Σ77 (8-23)[11-2] symmetric tilt grain boundary in fcc Cu by RPBE (remark: the same calculation in r2SCAN missed its lab check) → excess energy of the grain boundary per unit area 0.658 J/m²
carbon-doped oxide (SiCOH) with two CH3 for every three Si (amorphous Si<sub>27</sub>C<sub>18</sub>O<sub>45</sub>H<sub>54</sub> model), one Cl2 molecule, transition state at a single cell's bottleneck: centre to nearest atom of the empty glass 1.57 Å, shortest guest–glass separation Cl···H 2.40 Å by r2SCAN+rVV10 (remark: the glass is a bond-switching model; for the intact gas, which may also react with the glass) → atoms-in-molecules (AIM) net molecular charge -0.03 e, molecular bond length d 1.985 Å, greatest distance moved by any atom of the glass 1.81 Å, strain energy E<sub>strain</sub> of the host glass 0.48 eV
the gas-phase dissociation AlCl(NHtBu)⁺ (rearranged) → AlCl⁺ + NHtBu by ωB97M-V//ωB97X-D3(BJ) (remark: not checked against measurements) → E<sub>diss</sub> at 0 K 4.91 eV
V–Sb pair (neutral atoms, isolated), lowest-lying state found, measured from the free-atom dissociation limit by scalar-relativistic r2SCAN (remark: not checked against measurements) → potential energy of interaction with the atoms 0.6 Å apart 1061.2 eV, potential energy of interaction with the atoms 0.7 Å apart 613.1 eV, potential energy of interaction with the atoms 0.8 Å apart 379.8 eV, potential energy of interaction with the atoms 0.9 Å apart 248.4 eV
non-crystalline InGaZnO<sub>4</sub>, O atom (bonded to 2 In, 1 Ga and 1 Zn; to 2 In and 1 Ga without the defect; 3.50 Å from the defect) at interstitial H (charge -1; as a hydroxyl; nearest metals Ga at 2.5 Å, In at 2.7 Å, In at 2.9 Å, In at 2.9 Å and Zn at 3.0 Å) by r2SCAN meta-GGA (remark: such values missed their lab check; a learned potential made the glass; it may ionize in a larger cell; metals trap two of the electrons, and in HSE06 such forms are almost never as stable as charge +1; includes a lasting rearrangement of the glass; the sign means little, as η is near 1) → ¹⁷O quadrupolar coupling constant C_Q 3.61 MHz, asymmetry η<sub>Q</sub> of the quadrupole coupling tensor 0.92
gas-phase reaction WCl(OH)5 → W(OH)5 + Cl by a collision-limit estimate on PBE0-D3(BJ) (remark: not checked against measurements) → log10(k∞,max/s⁻¹) at 200 °C -13.9, log10(k∞,max/s⁻¹) at 300 °C -8.6, log10(k∞,max/s⁻¹) at 400 °C -4.8
Ga dangling bond (backed by two As and one O) with added F near the interface of Al2O3 on cation-terminated In0.5Ga0.5As(001), site in In<sub>0.5</sub>Ga<sub>0.5</sub>As, distance to interface 2 = 0.3 Å, lower (001) face terminated by cations, next to Al<sub>2</sub>O<sub>3</sub> by r2SCAN meta-GGA (remark: one site in one model; the site was built around H, so may be tight; a lower structure may be missing; the passivant also bonds to other atoms; not checked against measurements) → binding energy of F relative to a free F atom (positive if bound), charge state 0 before and after binding 5.58 eV, E<sub>b</sub> vs. free F atom (E<sub>F</sub> = E<sub>V</sub> of In<sub>0.5</sub>Ga<sub>0.5</sub>As, positive when bound) 4.71 eV, energy released on binding a free F atom with the Fermi level in the middle of the In<sub>0.5</sub>Ga<sub>0.5</sub>As band gap 4.81 eV, energy released on binding a free F atom with the Fermi level at the bottom of the In<sub>0.5</sub>Ga<sub>0.5</sub>As conduction band 4.91 eV
am-HfO<sub>2</sub> with a surface OH concentration of 6.7 per nm², surface Hf atom (bonded to 7 O, and to F of the adsorbate; 4.4 Å below the adsorbate-free surface's top heavy atom; one of 2 alike) beside reacted ClF3 (split into ClF (with no bond to the surface) and 2 × F (on Hf)), adsorbate coverage of 0.84 per nm² by HSE06 ΔSCF on r2SCAN+rVV10 geometries (remark: its lab check passed, but had no case like this; one small patch, and a learned potential made the glass; other products may be lower; less sure for a transition metal in a compound) → E<sub>B</sub>(Hf 4f7/2) − E<sub>B</sub>(substrate Hf 4f7/2) 0.14 eV